[HSE12s] Al4La2NiPt3 [P-4m2, no. 115], neutral platinum monovacancy (V_Pt) (5-fold site), 30-atom simulation cell: electronic density of states near the Fermi level (within about 0.4 eV) = 0.590 states/eV per atom
[r²SCAN] Co4Ge3Hf2Si [Amm2, no. 38]: heat of formation = -0.43 eV atom⁻¹
[PBEsol] Cl3K2Tl(0 0 1) [Immm, no. 71], film thickness 13.3 Å: ionisation energy = 4.86 eV
[HISS] F8HfSn2 [C2/m, no. 12] (remark: doubtful): effective mass of electrons = 1.05 m₀
[r²SCAN] NSc2TiZn [P4/mmm, no. 123], neutral scandium monovacancy (V_Sc), relative to the pure elements, supercell of 30 atoms: defect formation enthalpy ΔHf = 3.29 eV
[r²SCAN] GeTi3 [Pm-3n, no. 223], neutral germanium monovacancy (V_Ge), 32-atom simulation cell: electronic density of states near the Fermi level (within about 0.4 eV) = 1.341 states/eV per atom
[r²SCAN] XA-type CoGaMn2(1 1 0), film thickness 6.0 Å (remark: doubtful): WF = 4.38 eV
[r²SCAN] RuIr2Co [P4/mmm] (remark: doubtful): mean atomic volume = 13.3 Å³ per atom
[PBEsol] NTiZr(1 0 0) [Pmn21, no. 31], film thickness 6.3 Å: surface energy = 2.51 J/m2
[r²SCAN] AlB4CrFe2 [Pmmm, no. 47]: unit-cell edge length a = 2.901 Å, b-axis length = 2.909 Å, c-axis length = 8.056 Å
[MGGAC] Co5Pd2(1 0 0) [C2/m, no. 12], film thickness 8.4 Å: electronic density of states near the Fermi level (within about 0.2 eV) = 0.791 states/eV per atom, spin polarisation in the vicinity of the Fermi level = -62.43 %, maximum local spin moment = 2.135 Bohr magnetons
[PBEsol] CaCuMg(1 0 0) [Pbcm, no. 57], film thickness 5.7 Å: mean nearest-neighbour distance = 2.794 Å, separation of the film's two opposite outermost atomic planes = 3.799 Å, minimum nearest-neighbour distance = 2.723 Å
[BEEF-vdW] Fe2Ni3Pt2(1 0 0) [C2/m, no. 12], film thickness 4.1 Å: WF = 4.91 eV
[HSE06] omega-phase titanium(10-11), film thickness 15.9 Å: calculated energy band gap = 0.00 eV; vs measured: bulk Ti (hexagonal): band gap = 0 eV (a metal, no gap)
[r²SCAN] Fe6Co4PdNi [P4mm], Mn substituting for Fe (site 6 of 6), 8.33% Mn: electronic density of states near the Fermi level (within about 0.4 eV) = 0.607 states/eV per atom, spin polarisation in the vicinity of the Fermi level = -57.45 %, net μ_spin per cell = 52.22 Bohr magnetons, maximum local spin moment = 3.324 Bohr magnetons
[HSEsol] CaPtAl [P4/nmm], Hf substituting for Ca, 1 in 8: electronic density of states near the Fermi level (within about 0.4 eV) = 0.404 states/eV per atom